crystal  space group  system  theory  remark  result
AgCu2BiF8  I422  -  HISS  doubtful  calculated max. energy gap near EF 4.745 eV
orthorhombic Ba4PdZn3  Pmm2, orthorhombic  V_Zn (q = 0) center (site 2 of 3), 32-atom cell  HISS  -  average DOS within approximately ±0.4 eV of the Fermi level 0.713 states/eV per atom
tetragonal Sr2Ag  I4/mcm, tetragonal  (101) surface, 13.2 Å film  HSE12s  -  average DOS within approximately ±0.2 eV of the Fermi level 0.731 states/eV per atom
monoclinic Ni6Mn5Fe  C2/m, monoclinic  -  GGA-PBEsol  doubtful  average distance d_avg from Fe to the 12 nearest atoms 2.467 Å; average distance d_avg from Mn to the 12 nearest atoms 2.475 Å
Al2PSb  I-42d  -  GGA-PBEsol  -  calculated bandgap energy 1.11 eV
tetragonal BeZnSe2  P-4m2, tetragonal  Be_Zn (q = 0) center, 32-atom cell, from the pure elements  BLYP  doubtful: it includes the strain energy of another functional's geometry  E_f -0.60 eV
orthorhombic Mg3IrCu  Cmcm, orthorhombic  (001) surface, 8.9 Å film  r²SCAN  -  nearest-neighbor distance averaged over all atoms 2.609 Å; slab thickness d between the centres of the outermost atoms 7.436 Å; smallest interatomic separation 2.564 Å
tetragonal Ba7Bi3O2  I4/mmm, tetragonal  -  HSE  -  average DOS within approximately ±0.4 eV of the Fermi level 0.403 states/eV per atom
orthorhombic Y2GeAs  Cmcm, orthorhombic  -  GGA-PBEsol  -  average DOS within approximately ±0.2 eV of the Fermi level 0.336 states/eV per atom
tetragonal Hf5Fe4Al  P4/mmm, tetragonal  (101) surface, 12.2 Å film  GGA-PBEsol  -  magnetic moment 0.16 μB per atom
tetragonal DyCuSb2  P4/nmm, tetragonal  -  SevenNet-l3i5 (machine-learned potential)  without LO-TO splitting  highest-frequency Γ mode without LO–TO splitting 141 1/cm
tetragonal ordered Cs0.5Rb0.5BrF  I4mm, tetragonal  -  HISS  -  calculated minimum vertical band gap 4.555 eV